Computed values

[r2SCAN meta-GGA] Be interstitial in a-Si3N4, Fermi level at mid-gap (remark: not checked against measurements; a learned potential made the glass; no lower charge was tried; the guest binds to a flaw of the glass in some cells): equilibrium charge state = 0.00 e
[HSE06 on r2SCAN geometries] an extra Zn atom in amorphous CaMgSi2O6, Fermi level at mid-gap (remark: not checked against measurements; a learned potential made the glass): equilibrium charge state = 2 e